Computed values

Sb2SSe2, 2D form, bilayer, 0° twist, Se atop Se by r²SCAN+D4 => E_vac − E_VBM 5.4 eV
Au2Ti in Cmcm by DFT-PBEsol => formation enthalpy -0.4 eV atom⁻¹